ωB97M-V//ωB97X-D3(BJ) run on the gas-phase dissociative ionization e⁻ + SiO(OH)2 → Si(OH)2⁺ + O + 2 e⁻ (remark: not checked against measurements) finished: 0 K thermochemical limit for the reaction = 14.74 eV
r2SCAN-D4//ωB97X-D3(BJ) run on appearance of Cl⁺ from gaseous IrFCl2 under electron impact (co-products: IrFCl + 2 e⁻) (remark: not checked against measurements) finished: 0 K thermochemical limit for the reaction = 15.79 eV
PBE0-D3(BJ)//ωB97X-D3(BJ) run on gas-phase dissociative electron attachment e⁻ + IrH(chd) → IrH⁻ + chd, chd: 1,3-cyclohexadiene (remark: not checked against measurements) finished: 0 K thermochemical limit for the reaction = 1.91 eV
ωB97M-V//ωB97X-D3(BJ) run on gas-phase ion-pair formation e⁻ + BF3(thf) → BF3⁻ + THF⁺ + e⁻, thf: tetrahydrofuran (remark: not checked against measurements) finished: 0 K thermochemical limit for the reaction = 10.54 eV
ωB97M-V//ωB97X-D3(BJ) run on gas-phase dissociative ionization e⁻ + InMe(OSiMe3) → InMe + OSiMe3⁺ (rearranged) + 2 e⁻ (remark: not checked against measurements) finished: 0 K thermochemical limit for the reaction = 8.59 eV
ωB97M-V//ωB97X-D3(BJ) run on dissociative electron ionisation of an isolated WSF3 molecule into WSF2⁺, atomic fluorine and 2 outgoing electrons (remark: not checked against measurements) finished: 0 K thermochemical limit for the reaction = 13.67 eV
B2GP-PLYP-D3(BJ)//ωB97X-D3(BJ) run on dissociative electron attachment to gas-phase OsO2F yielding OsOF⁻ + O (remark: not checked against measurements) finished: 0 K thermochemical limit for the reaction = 3.52 eV
r2SCAN-D4//ωB97X-D3(BJ) run on gas-phase dissociative ionization e⁻ + (CH2SiCl2)2 → C2H4Cl3Si2⁺ (SMILES Cl[Si]1C[Si](Cl)(Cl)C1) (rearranged) + Cl + 2 e⁻, parent molecule: 1,1,3,3-tetrachloro-1,3-disilacyclobutane (remark: not checked against measurements) finished: 0 K thermochemical limit for the reaction = 11.91 eV
B2GP-PLYP-D3(BJ)//ωB97X-D3(BJ) run on the gas-phase dissociative ionization e⁻ + BH2Br → BHBr⁺ + H + 2 e⁻ (remark: not checked against measurements) finished: 0 K thermochemical limit for the reaction = 11.78 eV
r2SCAN-D4//ωB97X-D3(BJ) run on the gas-phase dissociative electron attachment e⁻ + Ga(MeCp)Me2 → Ga(MeCp)Me⁻ (rearranged) + CH3 (remark: not checked against measurements) finished: 0 K thermochemical limit for the reaction = 1.42 eV
r2SCAN-D4//ωB97X-D3(BJ) run on electron-impact dissociative attachment of ZrOF gas forming ZrF and O⁻ (remark: not checked against measurements; a ground state's spin is unsure) finished: 0 K thermochemical limit for the reaction = 6.38 eV
CCSD(T)//ωB97X-D3(BJ) run on gas-phase ion-pair formation e⁻ + InMe2(NSi2H6) → InMe2⁺ + NSi2H6⁻ + e⁻ (remark: not checked against measurements) finished: 0 K thermochemical limit for the reaction = 6.64 eV
PBE0-D3(BJ)//ωB97X-D3(BJ) run on the gas-phase dissociative ionization e⁻ + SiCl2(OEt) → SiCl(OEt) + Cl⁺ + 2 e⁻ (remark: not checked against measurements) finished: 0 K thermochemical limit for the reaction = 15.83 eV
r2SCAN-D4//ωB97X-D3(BJ) run on dissociative electron attachment to gas-phase SeS2 yielding SeS⁻ + S (remark: not checked against measurements) finished: 0 K thermochemical limit for the reaction = 0.81 eV
r2SCAN-D4//ωB97X-D3(BJ) run on gas-phase dipolar dissociation e⁻ + VCl → V⁺ + Cl⁻ + e⁻ (remark: not checked against measurements) finished: 0 K thermochemical limit for the reaction = 7.74 eV
CCSD(T)//ωB97X-D3(BJ) run on gas-phase dissociative electron attachment e⁻ + Ga(EtCp) → Ga + EtCp⁻ (remark: not checked against measurements) finished: 0 K thermochemical limit for the reaction = 1.88 eV
r2SCAN-D4//ωB97X-D3(BJ) run on gas-phase ion-pair formation e⁻ + GaCl2(NMe2) → GaCl(NMe2)⁺ + Cl⁻ + e⁻ (remark: not checked against measurements) finished: 0 K thermochemical limit for the reaction = 8.06 eV
B2GP-PLYP-D3(BJ)//ωB97X-D3(BJ) run on electron-impact dissociative attachment of YI3 gas forming YI2 and I⁻ (remark: not checked against measurements) finished: 0 K thermochemical limit for the reaction = 0.93 eV
B2GP-PLYP-D3(BJ)//ωB97X-D3(BJ) run on electron-impact dissociative attachment of GeCl3(NC4H8) gas forming GeCl2(NC4H8) and Cl⁻, ligand: pyrrolidino (remark: not checked against measurements) finished: 0 K thermochemical limit for the reaction = 0.28 eV
B2GP-PLYP-D3(BJ)//ωB97X-D3(BJ) run on the gas-phase ion-pair formation e⁻ + NiCl2(C2H4) → NiCl(C2H4)⁺ + Cl⁻ + e⁻ (remark: not checked against measurements) finished: 0 K thermochemical limit for the reaction = 7.76 eV
r2SCAN-D4//ωB97X-D3(BJ) run on the gas-phase dissociative ionization e⁻ + PI2 → PI⁺ + I + 2 e⁻ (remark: not checked against measurements) finished: 0 K thermochemical limit for the reaction = 10.80 eV
PBE0-D3(BJ)//ωB97X-D3(BJ) run on electron-impact dissociative attachment of SiFI gas forming SiI and F⁻ (remark: not checked against measurements) finished: 0 K thermochemical limit for the reaction = 2.71 eV
ωB97M-V//ωB97X-D3(BJ) run on gas-phase ion-pair dissociation e⁻ + BFBr → BBr⁺ + F⁻ + e⁻ (remark: not checked against measurements) finished: 0 K thermochemical limit for the reaction = 11.77 eV
CCSD(T)//ωB97X-D3(BJ) run on dissociative electron ionisation of an isolated TaO(NH2) molecule into TaO⁺, neutral NH2 and 2 outgoing electrons (remark: not checked against measurements) finished: 0 K thermochemical limit for the reaction = 12.04 eV